First-principles data

[r2SCAN+rVV10] α-cristobalite SiO2(101) with 4.9 Si-H per nm², etch step (*O)3SiH + HCl(g) → (*O)2SiHCl + *OH (HCl breaking the Si-O back bond), cell area 1.63 nm²: zero-point contribution to the activation barrier measured from the adsorbed reactant = 0.06 eV, ZPE correction to the transition-state energy relative to the separated reactants = 0.10 eV, ΔZPE_ads (before reaction) = 0.04 eV, change in zero-point energy from the separated reactants to the product = 0.13 eV